Calculated properties

We ran transition-state theory on optB88-vdW//r2SCAN+rVV10 on the reaction O-H* + Ir(MeCp)(chd) → O-Ir(chd)* + MeCpH (Ir(MeCp)(chd) = (1,3-cyclohexadiene)(methylcyclopentadienyl)iridium) at a full inhibitor layer of (dimethylamino)trimethylsilane (bound by SiMe3(NMe2) + H* → SiC3H9* + C2H7N; 2.8 per nm²), less one molecule per cell, on a-SiO2 (4.1 OH/nm²) (1.45 nm² surface unit cell, gas-phase pressure of 10 Pa) (remark: not checked against measurements; one patch of a glass that a learned potential made; the slab has a lower form; with estimated vibrations) and found that its Arrhenius E_a of the reaction from the adsorbed state at 250 °C is 1.71 eV, its log10 of the first-order rate constant for reaction of the adsorbed species, in s⁻¹, at 250 °C is -3.0, its log10 k_r (reverse reaction, k_r in s⁻¹) at 250 °C is 8.1, its log10 of the desorption rate constant of the gaseous product in s⁻¹ at 250 °C is 12.3 and its lg of the reactive collision probability at the surface at 250 °C is -13.3.
We ran ωB97M-V//r2SCAN+rVV10 on GaCl3 adsorbed on a full inhibitor layer of (dimethylamino)trimethylsilane (bound by SiMe3(NMe2) + H* → SiC3H9* + C2H7N; 2.5 per nm²) on a-HfO2 (6.7 OH/nm²) (1.19 nm² of surface per supercell) (remark: not checked against measurements; one patch of a glass that a learned potential made) and found that its adsorption energy for molecular (undissociated) adsorption, negative if favorable is -2.09 eV.
We ran r2SCAN+rVV10 on bis(ethylcyclopentadienyl)ruthenium adsorbed on a full inhibitor layer of (dimethylamino)dimethyl(octyl)silane (bound by SiMe2(nOct)(NMe2) → SiC12H28N* + ½ H2; 1.1 per nm²) on clean (100)-oriented TiN surface (1.78 nm² of surface per supercell) (remark: not checked against measurements; its electronic state is in doubt) and found that its adsorption energy for molecular (undissociated) adsorption, negative if favorable is -0.68 eV.
We ran r2SCAN+rVV10 on bis(ethylbenzene)molybdenum adsorbed on a full inhibitor layer of aniline (bound by aniline → C6H6N* + ½ H2; 2.7 per nm²), less one molecule per cell, on bare W(110) (1.48 nm² cell) (remark: not checked against measurements; a structure isn't fully relaxed; crowded by its periodic images) and found that its adsorption energy for molecular (undissociated) adsorption, negative if favorable is -1.06 eV.
We ran transition-state theory on r2SCAN+rVV10 on tricarbonyl(trimethylenemethane)ruthenium adsorbed on a full inhibitor layer of aniline (bound by aniline → C6H6N* + ½ H2; 3.9 per nm²) on clean Cu(100) surface (1.01 nm² of surface per supercell) (remark: not checked against measurements; with estimated vibrations) and found that its Arrhenius activation energy E_a,des for desorption of the intact molecule, T = 250 °C is 0.51 eV, its log10 of the frequency factor for molecular desorption in s⁻¹ at 250 °C is 17.6, its log10 of the molecular desorption rate constant in s⁻¹ at 150 °C is 11.4 and its log10 of the molecular desorption rate constant in s⁻¹ at 250 °C is 12.6.
We ran transition-state theory on optB88-vdW//r2SCAN+rVV10 on the reaction [C2H5O]* + Ru(EtCp)(dmpd) → dmpd* + [C2H5O]Ru(EtCp) (Ru(EtCp)(dmpd) = (2,4-dimethylpentadienyl)(ethylcyclopentadienyl)ruthenium) at a full inhibitor layer of ethanol (bound by EtOH → C2H5O* + ½ H2; 5.7 per nm²), less one molecule per cell, on clean Ru(0001) surface (1.57 nm² surface unit cell, gas-phase pressure of 10 Pa) (remark: not checked against measurements; from a constrained structure, not a true saddle; the separated products may be too high; with estimated vibrations) and found that its log10 of the net rate per site in s⁻¹ at 150 °C, for this reaction in the absence of competing ones is -31.3, its log10 of the net rate per site in s⁻¹ at 250 °C, for this reaction in the absence of competing ones is -25.6 and its log10 of the net rate per site in s⁻¹ at 350 °C, for this reaction in the absence of competing ones is -21.6.